{"formula": "wurtzite AlN", "case": "Zr(Al)–O(N) pair, charge 0, spin 1, about Cs symmetry, nucleus: Al with 4 N at 1.87 to 1.91 Å, 2.9 Å from the atom with the most spin, mean of 2 alike", "xc": "HSE06 hybrid DFT", "remark": "the ground state is unsure; the isotropic part lacks core polarization", "²⁷Al Fermi contact coupling A_iso [MHz]": 6.31, "²⁷Al dipolar hyperfine coupling b (A∥ = a_iso + 2b) [MHz]": 0.68}